near-interface V_Ga-H defect at SiO2 on the polar faces of GaN, 3.3 Å deep in GaN, interface 1, Ga-face (0001) GaN/SiO2 by TASK (remark: one site in one model; one charge is only metastable; the defect moves or rebonds away from this site; a broken-symmetry spin state; the same calculation in HSE06 missed its lab check) → transition level above valence band of GaN (+2/+1) -0.81 eV